First-principles data

Formula & Space group & Case & Theory & Remark & Result \\
\hline
GaAlB$_2$N$_4$ & Cm & -3% uniaxial strain along [001] & MACE-MPA-0 (machine-learned potential) & - & energy relative to the unstrained cell 9.069 meV/atom; uniaxial stress, positive in tension -11.48 GPa \\
SiO2 & Fd-3m & +2.4% uniaxial strain along [001] & PET-OMAD-S (machine-learned potential) & - & energy relative to the unstrained cell 2.430 meV/atom; uniaxial stress, positive in tension 1.961 GPa \\
Cd$_6$S$_3$SeTe$_2$ & P3m1 & -0.75% uniaxial strain along [11-20] & DFT (PBEsol) & - & energy relative to the unstrained cell 0.180 meV/atom; uniaxial stress, positive in tension -0.249 GPa \\
Al$_3$In & I4/mmm & +1% biaxial strain in the (001) plane & PET-OMat-S (machine-learned potential) & - & energy relative to the unstrained cell 0.771 meV/atom; mean in-plane stress, positive in tension 0.612 GPa \\
Pd$_4$GeSi$_3$ & Pm & -1% uniaxial strain along [100] & MACE-MPA-0 (machine-learned potential) & - & energy relative to the unstrained cell 0.745 meV/atom; uniaxial stress, positive in tension -1.589 GPa \\
WO$_3$ & P4/nmm & +2.25% uniaxial strain along [001], other dimensions held & PW91 & - & energy relative to the unstrained cell 2.829 meV/atom; uniaxial stress, positive in tension 2.420 GPa \\
In$_3$GaAs$_2$Sb$_2$ & P$\bar{4}$m2 & +1.5% biaxial strain in the (001) plane & DFT (PBE) & - & energy relative to the unstrained cell 2.688 meV/atom; mean in-plane stress, positive in tension 0.882 GPa \\
Sc$_3$AlN$_4$ & R$\bar{3}$m & -1.5% uniaxial strain along [11-20] & DFT (PBE) & - & energy relative to the unstrained cell 2.868 meV/atom; uniaxial stress, positive in tension -5.599 GPa \\
HfSnO$_4$ & Cmmm & +2% uniaxial strain along [100] & PET-MAD-S 1.6 (machine-learned potential) & - & energy relative to the unstrained cell 5.096 meV/atom; uniaxial stress, positive in tension 6.558 GPa \\
Fe$_2$Si$_3$ & P$\bar{4}$c2 & +1.5% biaxial strain in the (001) plane & DFT (PBEsol) & doubtful & energy relative to the unstrained cell 6.603 meV/atom \\
cubic SrTiO$_3$ & - & -3% biaxial strain in the (001) plane & LAK & - & energy relative to the unstrained cell 29.43 meV/atom; mean in-plane stress, positive in tension -13.75 GPa \\
NiFe & R$\bar{3}$m & +1.5% biaxial strain in the (0001) plane & DFT (PBEsol) & doubtful & energy relative to the unstrained cell 5.846 meV/atom \\
AlGa$_2$N$_3$ & Cmc2$_1$ & +1.2% uniaxial strain along [010] & PET-OMat-S+D3(BJ) (machine-learned potential) & - & energy relative to the unstrained cell 1.510 meV/atom; uniaxial stress, positive in tension 3.611 GPa \\
In$_3$GaSe$_3$S & P3m1 & +3% biaxial strain in the (0001) plane & PET-OMat-S+D3(BJ) (machine-learned potential) & - & energy relative to the unstrained cell 12.53 meV/atom; mean in-plane stress, positive in tension 2.249 GPa \\
In$_3$GaN$_4$ & P3m1 & +1.6% uniaxial strain along [0001] & GFN1-xTB (tight binding) & - & energy relative to the unstrained cell 1.516 meV/atom; uniaxial stress, positive in tension 1.888 GPa \\
Sc$_2$O$_3$ & R$\bar{3}$c & +1% uniaxial strain along [0001] & CHGNet 0.3.0 (machine-learned potential) & - & energy relative to the unstrained cell 0.489 meV/atom; uniaxial stress, positive in tension 1.317 GPa \\
BaAu5 & P6/mmm & +4.5% uniaxial strain along [1-100] & r2SCAN meta-GGA & - & energy relative to the unstrained cell 2.351 meV/atom; uniaxial stress, positive in tension 1.258 GPa \\
Ba$_2$Ge & Pnma & +2% uniaxial strain along [100], other dimensions held & DFT (PBE) & - & energy relative to the unstrained cell 1.532 meV/atom; uniaxial stress, positive in tension 0.629 GPa \\
Na$_2$TeO$_3$ & Pma2 & -0.75% uniaxial strain along [100] & DFT (PBE) & doubtful: it includes the strain energy of another functional's geometry & energy relative to the unstrained cell 0.943 meV/atom \\
Cu$_2$ZnSnS$_4$ & I$\bar{4}$ & +4.5% uniaxial strain along [100], other dimensions held & revPBE+D3(BJ) & - & energy relative to the unstrained cell 11.49 meV/atom; uniaxial stress, positive in tension 4.004 GPa \\
Sn$_2$GeSiO$_8$ & Pmmm & -1% biaxial strain in the (100) plane & rigid-ion Morse (force field) & - & energy relative to the unstrained cell 2.974 meV/atom; mean in-plane stress, positive in tension -4.643 GPa \\
WMo3Se3S3Te2 & Pm & +3% biaxial strain in the (001) plane & PBE+D3(BJ) & - & energy relative to the unstrained cell 22.85 meV/atom; mean in-plane stress, positive in tension 5.953 GPa \\
HgZn$_3$Te$_4$ & Amm2 & -2% uniaxial strain along [010] & Stillinger-Weber (force field) & - & energy relative to the unstrained cell 2.071 meV/atom; uniaxial stress, positive in tension -1.116 GPa \\
Sr$_3$GeS & P3m1 & +2% biaxial strain in the (0001) plane & SevenNet-l3i5 (machine-learned potential) & - & energy relative to the unstrained cell 5.244 meV/atom; mean in-plane stress, positive in tension 1.200 GPa \\
FeCo3PtNi3 & Pmm2 & +1.2% uniaxial strain along [010] & MACE-MPA-0 (machine-learned potential) & - & energy relative to the unstrained cell 1.656 meV/atom; uniaxial stress, positive in tension 3.718 GPa \\
Nb$_2$TiRe & P2/m & -2.4% biaxial strain in the (001) plane & PET-OMAD-S (machine-learned potential) & - & energy relative to the unstrained cell 13.66 meV/atom; mean in-plane stress, positive in tension -5.634 GPa \\
WMoO$_6$ & P4/n & -2.25% uniaxial strain along [100], other dimensions held & PET-OMat-S (machine-learned potential) & - & energy relative to the unstrained cell 3.385 meV/atom; uniaxial stress, positive in tension -3.478 GPa \\
MgZn$_3$O$_4$ & I$\bar{4}$2m & -3% biaxial strain in the (100) plane & PET-OMat-S+D3(BJ) (machine-learned potential) & - & energy relative to the unstrained cell 7.440 meV/atom; mean in-plane stress, positive in tension -3.452 GPa \\
TaNbN2 & P-6m2 & +1% biaxial strain in the (0001) plane & PET-OMAD-S (machine-learned potential) & - & energy relative to the unstrained cell 3.704 meV/atom; mean in-plane stress, positive in tension 5.587 GPa \\
Sc2InN3 & P-3m1 & +2.4% biaxial strain in the (0001) plane & DFT (PBE) & - & energy relative to the unstrained cell 17.14 meV/atom; mean in-plane stress, positive in tension 9.593 GPa \\
Ti$_3$MoCo$_2$ & Fmm2 & +1% uniaxial strain along [100] & EAM (force field) & - & energy relative to the unstrained cell 0.660 meV/atom; uniaxial stress, positive in tension 1.328 GPa \\
defect chalcopyrite CdGa$_2$Te$_4$ & I$\bar{4}$ & -0.75% uniaxial strain along [001] & DFT (PBEsol) & - & energy relative to the unstrained cell 0.152 meV/atom; uniaxial stress, positive in tension -0.188 GPa \\